Calculated properties

With r²SCAN, we obtain for SrMg4Ga2 [Cmmm] an interband imaginary permittivity ε″ at 0.5 eV of 49, an interband imaginary permittivity ε″ at 0.75 eV of 39, an interband imaginary permittivity ε″ at 1 eV of 29, an interband imaginary permittivity ε″ at 1.25 eV of 23, an interband imaginary permittivity ε″ at 1.5 eV of 22 and an interband imaginary permittivity ε″ at 2 eV of 20.
Calculations on TaRh2Zn [I4/mmm] with r²SCAN yield an interband imaginary permittivity ε″ at 0.5 eV of 29, an interband imaginary permittivity ε″ at 0.75 eV of 17, an interband imaginary permittivity ε″ at 1 eV of 13, an interband imaginary permittivity ε″ at 1.25 eV of 16, an interband imaginary permittivity ε″ at 1.5 eV of 17 and an interband imaginary permittivity ε″ at 2 eV of 23.
Calculations on Ca₃Pt₃Tl₂Pb intermetallic [Amm2, orthorhombic] with r²SCAN yield an interband imaginary permittivity ε″ at 3 eV of 10 and an interband imaginary permittivity ε″ at 5 eV of 6.3.
Calculations on LaMg2Al2 [I4/mmm] with r²SCAN yield an interband imaginary permittivity ε″ at 0.5 eV of 30, an interband imaginary permittivity ε″ at 0.75 eV of 35, an interband imaginary permittivity ε″ at 1 eV of 40, an interband imaginary permittivity ε″ at 1.25 eV of 38, an interband imaginary permittivity ε″ at 1.5 eV of 26 and an interband imaginary permittivity ε″ at 2 eV of 22.
Calculations on MgZr3Co4 [R-3m] with r²SCAN yield an interband imaginary permittivity ε″ at 0.5 eV of 53, an interband imaginary permittivity ε″ at 0.75 eV of 17, an interband imaginary permittivity ε″ at 1 eV of 13, an interband imaginary permittivity ε″ at 1.25 eV of 14, an interband imaginary permittivity ε″ at 1.5 eV of 16 and an interband imaginary permittivity ε″ at 2 eV of 21.
With r²SCAN, we obtain for DyRhGe2 [Immm] an interband imaginary permittivity ε″ at 0.5 eV of 46, an interband imaginary permittivity ε″ at 0.75 eV of 30, an interband imaginary permittivity ε″ at 1 eV of 26, an interband imaginary permittivity ε″ at 1.25 eV of 22, an interband imaginary permittivity ε″ at 1.5 eV of 19 and an interband imaginary permittivity ε″ at 2 eV of 16.
With r²SCAN, we obtain for LaNiGaN (lanthanum nickel gallium nitride) [P4/nmm, tetragonal] an interband imaginary permittivity ε″ at 3 eV of 9.5 and an interband imaginary permittivity ε″ at 5 eV of 6.7.
Calculations on UPuNiPt intermetallic [F4̄3m, cubic] with r²SCAN yield an interband imaginary permittivity ε″ at 0.5 eV of 64, an interband imaginary permittivity ε″ at 0.75 eV of 61, an interband imaginary permittivity ε″ at 1 eV of 45, an interband imaginary permittivity ε″ at 1.25 eV of 50, an interband imaginary permittivity ε″ at 1.5 eV of 42 and an interband imaginary permittivity ε″ at 2 eV of 33.